Simulation summary

Mg2HfIn (space group P4/mmm), Ga substituting for In, 1 in 8
functional: r²SCAN
a: 4.297 Å
length of lattice vector c: 4.505 Å
average distance from the dopant site to its 12 nearest neighbors: 3.052 Å
change in cell volume per atom: -1.124 %

Al3 Ga2 Sn1 Sr5 (space group No. 187), Si-for-Ga substitution, sublattice concentration 1/6
functional: r²SCAN
a: 5.752 Å
length of lattice vector c: 10.71 Å
average distance from the dopant site to its 3 nearest neighbors: 2.626 Å
change in cell volume per atom: -0.543 %

Al2 Co1 Fe1 (space group No. 123), Zn-for-Co substitution, sublattice concentration 1/8
functional: r²SCAN
remark: doubtful
a: 4.068 Å
length of lattice vector c: 2.850 Å
average distance from the dopant site to its 8 nearest neighbors: 2.584 Å
change in cell volume per atom: 0.190 %

Cu3 Ni1 (space group No. 123), Mn-for-Cu substitution (next to 8 Cu and 4 Ni), sublattice concentration 1/24
functional: r²SCAN
a: 2.524 Å
length of lattice vector c: 7.048 Å
average distance from the dopant site to its 12 nearest neighbors: 2.536 Å
change in cell volume per atom: 0.843 %

Al3 Fe1 Rh2 (space group No. 123)
functional: GGA-PBEsol
a: 2.924 Å
length of lattice vector c: 8.803 Å
density: 7.561 g/cm^3
mean nearest-neighbor separation: 2.510 Å
minimum interatomic distance: 2.466 Å

murdochite-type Mg6MnO8
functional: HSE
a: 8.359 Å
lab value: a = 8.381 Å (ordered defect rock salt, cubic)

Ca1 Ga6 Ni1 (space group No. 123), Zn-for-Ga substitution (5-fold site), sublattice concentration 1/24
functional: r²SCAN
a: 4.172 Å
length of lattice vector c: 8.076 Å
average distance from the dopant site to its 5 nearest neighbors: 2.507 Å
change in cell volume per atom: -0.393 %

Mg4ScZn5 (space group P4/mmm)
functional: r²SCAN
a: 3.264 Å
length of lattice vector c: 16.44 Å

Br2 K4 O1 (space group No. 139)
functional: r²SCAN
a: 5.141 Å
length of lattice vector c: 16.52 Å
lab value: a = 5.145, c = 16.527 Å (anti-K2NiF4 type)

Pb1 S1 Sn4 Te4 (space group No. 139), Sb-for-Sn substitution (next to 6 Te), 25% Sb substitution
functional: r²SCAN
remark: doubtful: the cells may differ in a second way, such as a distortion that only some of them made, so their differences needn't come from the stated change
a: 4.473 Å
length of lattice vector c: 31.54 Å
average distance from the dopant site to its 6 nearest neighbors: 3.141 Å
change in cell volume per atom: 1.030 %

rock-salt SrO
functional: r²SCAN
a: 5.160 Å
density: 5.010 g/cm^3
mean nearest-neighbor separation: 2.580 Å
mean separation ⟨d⟩ between strontium and its 6 closest neighbors: 2.580 Å
lab value: a = 5.14 Å, density 5.1 g/cm³ (cubic, 298 K)

rock-salt ThC, P-for-C substitution, sublattice concentration 1/16
functional: r²SCAN
a: 5.404 Å
average distance from the dopant site to its 6 nearest neighbors: 2.829 Å
change in cell volume per atom: 2.338 %

Ba2Cu3VS6 (space group C2/c), P substituting for S (4-fold site), 1 in 12
functional: r²SCAN
a: 15.19 Å
length of lattice vector b: 8.943 Å
length of lattice vector c: 10.72 Å
average distance from the dopant site to its 4 nearest neighbors: 2.272 Å
change in cell volume per atom: -0.389 %

Ga3AlPAs3 (space group Pmm2), Si substituting for Al, 1 in 4
functional: r²SCAN
a: 3.994 Å
length of lattice vector b: 7.941 Å
length of lattice vector c: 5.589 Å
average distance from the dopant site to its 4 nearest neighbors: 2.361 Å
change in cell volume per atom: 0.063 %

Co1 Si1 Ti1 (space group No. 189), Mg-for-Ti substitution, 16.7% Mg substitution
functional: r²SCAN
a: 5.992 Å
length of lattice vector c: 3.717 Å
average distance from the dopant site to its 15 nearest neighbors: 2.827 Å
change in cell volume per atom: 0.908 %

Ba2 In2 O5 (space group No. 12)
functional: HSE
a: 11.87 Å
length of lattice vector b: 4.318 Å
length of lattice vector c: 6.371 Å
density: 6.266 g/cm^3
mean nearest-neighbor separation: 2.197 Å
conventional unit-cell parameter β: 108.5 deg

ε-TaN (space group No. 189), Ca-for-Ta substitution (3-fold site), sublattice concentration 1/18
functional: r²SCAN
a: 5.224 Å
length of lattice vector c: 2.914 Å
average distance from the dopant site to its 3 nearest neighbors: 2.193 Å
change in cell volume per atom: 1.073 %

Hf4 S5 Te3 (space group No. 6)
functional: rVV10
a: 6.541 Å
length of lattice vector b: 3.793 Å
length of lattice vector c: 12.76 Å

Ga1 Hf2 Zn3 (space group No. 69), Al-for-Zn substitution (site 2 of 2), sublattice concentration 1/18
functional: r²SCAN
a: 6.323 Å
length of lattice vector b: 8.522 Å
length of lattice vector c: 14.76 Å
average distance from the dopant site to its 3 nearest neighbors: 2.480 Å
change in cell volume per atom: 0.233 %

S1 Se1 Sn1 (space group No. 186)
functional: r²SCAN+D3(BJ)
a: 3.743 Å
length of lattice vector c: 12.15 Å

Mg1 Ru1 Si4 (space group No. 69)
functional: r²SCAN
a: 8.442 Å
length of lattice vector b: 8.442 Å
length of lattice vector c: 10.46 Å

Bi1 Ga1 Te2 (space group No. 166)
functional: r²SCAN
a: 4.454 Å
length of lattice vector c: 21.73 Å
density: 7.125 g/cm^3
mean nearest-neighbor separation: 3.132 Å
minimum interatomic distance: 3.119 Å

Pt1 Rh3 Y4 (space group No. 123)
functional: r²SCAN
a: 4.840 Å
length of lattice vector c: 6.912 Å

Hf1 P2 Sc1 (space group No. 141), Y-for-Hf substitution, sublattice concentration 1/8
functional: r²SCAN
a: 5.285 Å
length of lattice vector c: 10.60 Å
average distance from the dopant site to its 6 nearest neighbors: 2.715 Å
change in cell volume per atom: 1.712 %